formula; symmetry; system; lab value; method; result
Y2ScInN4; P4mm; S substituting for N (next to 4 In, 1 Sc and 1 Y), 1 in 16; -; PBEsol; "a-axis lattice constant 3.383 Å; c lattice constant 9.473 Å; mean dopant–neighbour distance over the 6 closest atoms 2.533 Å; relative change in mean atomic volume 2.763 %"
ordered BiSbSe1.5S1.5; Cm; -; -; PBE+D3(BJ); "a-axis lattice constant 18.66 Å; b 4.013 Å; c lattice constant 6.952 Å; density 6.393 g/cm3; mean nearest-neighbor separation 2.798 Å; conventional unit cell angle β 97.15 °"
ordered In0.75Ga0.25N; P3m1; Al_Ga center, 1 in every 4 substituted; -; PBE; "a-axis lattice constant 3.485 Å; c lattice constant 11.36 Å; mean dopant–neighbour distance over the 4 closest atoms 1.996 Å; relative change in mean atomic volume -0.557 %"
Ni2RuSi6; P-3m1; Fe_Ni center, with 25% iron; -; PBEsol; "a-axis lattice constant 3.822 Å; c lattice constant 9.605 Å; mean dopant–neighbour distance over the 8 closest atoms 2.311 Å; relative change in mean atomic volume -0.702 %"
ordered WSe1.5Te0.5; P3m1; Mo_W center (next to 3 Se and 3 Te), 1 in every 8 substituted; -; rev-vdW-DF2; "a-axis lattice constant 3.359 Å; c lattice constant 13.35 Å; mean dopant–neighbour distance over the 6 closest atoms 2.630 Å; relative change in mean atomic volume 0.016 %"
ZrTi2CrN4; P1; -; -; PBEsol; "a-axis lattice constant 3.038 Å; b 5.147 Å; c lattice constant 5.281 Å"
IrCuAl2; P63mc; -; -; PBEsol; "a-axis lattice constant 4.154 Å; c lattice constant 7.730 Å"
magnesium germanium nitride; R3m; -; MgGeN2 (Pna21): density = 4.41 g/cm³ (X-ray density, X-ray powder diffraction); r²SCAN; "a-axis lattice constant 3.199 Å; c lattice constant 16.15 Å; density 4.349 g/cm3; mean nearest-neighbor separation 1.874 Å; shortest nearest-neighbor distance 1.757 Å"
ordered Hf0.5Ti0.5O2; P21/m; N_O center (next to 1 Ti), 1 in every 32 substituted; -; PBEsol; "a-axis lattice constant 5.611 Å; b 3.356 Å; c lattice constant 7.185 Å; average distance from the impurity site to its closest neighbour 1.913 Å; relative change in mean atomic volume 0.272 %"
CuGaSTe; I212121; As substituting for S, 1 in 8; -; PBE; "a-axis lattice constant 5.718 Å; b 5.763 Å; c lattice constant 11.55 Å; mean dopant–neighbour distance over the 4 closest atoms 2.423 Å; relative change in mean atomic volume 0.753 %"
ordered PdSi0.5Ge0.5; Pmc21; Ga_Si center, 1 in every 8 substituted; -; PBEsol; "a-axis lattice constant 3.471 Å; b 6.196 Å; c lattice constant 5.665 Å; mean dopant–neighbour distance over the 8 closest atoms 2.661 Å; relative change in mean atomic volume 0.279 %"
Cu2SrSb2; Cmme; -; -; PBEsol; "a-axis lattice constant 6.394 Å; b 6.411 Å; c lattice constant 10.66 Å"
MoSiC2; P3m1; Nb_Mo center, with 5.56% niobium; -; r²SCAN; "a-axis lattice constant 3.116 Å; c lattice constant 5.543 Å; mean dopant–neighbour distance over the 4 closest atoms 2.102 Å; relative change in mean atomic volume 0.299 %"
TiWBSe; P-6m2; I substituting for Se (next to 6 W), 1 in 8; -; PBEsol; "a-axis lattice constant 3.299 Å; c lattice constant 11.86 Å; mean dopant–neighbour distance over the 6 closest atoms 2.868 Å; relative change in mean atomic volume 1.971 %"
Al6NiPt3; P3m1; Hg_Al center (site 1 of 6), with 16.7% mercury; -; PBEsol; "a-axis lattice constant 4.231 Å; c lattice constant 10.33 Å; mean dopant–neighbour distance over the 6 closest atoms 2.631 Å; relative change in mean atomic volume 4.521 %"
Al3Ga3NAs5; Pmm2; -; -; PBE; "a-axis lattice constant 3.933 Å; b 3.933 Å; c lattice constant 16.52 Å"